## LiBeH3 [P-1, #2]
r2SCAN results
CBM effective mass: 0.88 m0

## MgCd2NpO6 [P21/c, #14]
r2SCAN results
CBM effective mass: 10.00 m0

## CaGa2S4 [P21/c]
r2SCAN results
CBM effective mass: 0.94 m0

## Mg(H2PO2)2·6H2O [P42/nmc, #137]
r²SCAN+rVV10 results
CBM effective mass: 1.40 m0

## Np2VCl8 [C2/m, #12]
r²SCAN+U+rVV10 results
CBM effective mass: 41.00 m0

## SrAg2(CO3)2 [P-3, #147]
r²SCAN+rVV10 results
CBM effective mass: 0.66 m0

## Tl6MnNbS8 [P-43m, #215]
r²SCAN+rVV10 results
CBM effective mass: 0.56 m0

## Rb2MnTiS4 [Fddd, #70]
r²SCAN+rVV10 results
CBM effective mass: 2.70 m0

## Li2CaTiO4 [I-42m]
r2SCAN results
CBM effective mass: 4.60 m0

## CsSnSe3 [P-1, #2]
r²SCAN+rVV10 results
CBM effective mass: 0.61 m0

## RbAg2Br2Cl [P21/m, #11]
r²SCAN+rVV10 results
CBM effective mass: 0.48 m0

## KSbO3-type Bi3Ru3O11
HSE06 results
CBM effective mass: 15.00 m0